First-principles data

Compound	Space group	System	Method	Remark	Result
ZrO2	P42/nmc	+1.2% uniaxial strain along [110]	MACE-MPA-0 (machine-learned potential)	-	strain energy per atom 2.012 meV/atom; tension-positive uniaxial stress 4.565 GPa
monoclinic ordered In0.25Ga0.75N	Pm, monoclinic	-1% uniaxial strain along [010]	PET-OMAD-S (machine-learned potential)	-	strain energy per atom 0.891 meV/atom; tension-positive uniaxial stress -2.304 GPa
Zr3CN	R3c	+3.6% biaxial strain in the (0001) plane, other dimensions held	PET-OMat-S (machine-learned potential)	-	strain energy per atom 45.80 meV/atom; half-trace of the in-plane stress tensor (compression negative) 12.94 GPa
cubic CsRbPtI6	F-43m, cubic	-1.6% biaxial strain in the (111) plane	CHGNet 0.3.0 (machine-learned potential)	-	strain energy per atom 0.922 meV/atom; half-trace of the in-plane stress tensor (compression negative) -0.241 GPa
trigonal ordered Ge1.5Si1.5N4	P3, trigonal	+1% biaxial strain in the (11-20) plane	DFT (PBEsol)	doubtful	strain energy per atom 2.450 meV/atom
cubic Li2PdIn	F-43m, cubic	-2% uniaxial strain along [111]	DFT (PBEsol)	doubtful: it includes the strain energy of another functional's geometry	strain energy per atom -1.079 meV/atom
cubic Bi2O3 (bismuth oxide)	Fd-3m, cubic	+1% biaxial strain in the (111) plane	rev-vdW-DF2	-	strain energy per atom 0.514 meV/atom; half-trace of the in-plane stress tensor (compression negative) 0.685 GPa
orthorhombic FePI	Pmn2_1, orthorhombic	-1% uniaxial strain along [010]	MACE-MPA-0 (machine-learned potential)	doubtful: it relaxed to a cell whose proportions differ from the given one's by over 8%	strain energy per atom 0.461 meV/atom; tension-positive uniaxial stress -0.761 GPa